DFT results

We ran WC on Zr2Nb2AlGa in Cmcm (remark: doubtful: it includes the strain energy of another functional's geometry) and found that its energy relative to the composition-weighted average of ZrNbGa and ZrNbAl in their I4/mmm forms is 1.932 meV/atom.